Crystal & System & Method & E_bind for F_{O}[1+] + N_{O}[4+] ⇌ (F_{O}–N_{O})[5+] (isolated defects minus complex) [eV] & E_bind for F_{O}[1+] + N_{O}[2+] ⇌ (F_{O}–N_{O})[3+] (isolated defects minus complex) [eV] & E_bind for F_{O}[1+] + N_{O}[1-] ⇌ (F_{O}–N_{O})[0] (isolated defects minus complex) [eV] \\
\hline
monoclinic hafnia & complex of a F atom occupying an O lattice site and a N atom occupying an O lattice site (F_{O}–N_{O}) & DFT-r2SCAN & -0.71 & -0.31 & 0.36 \\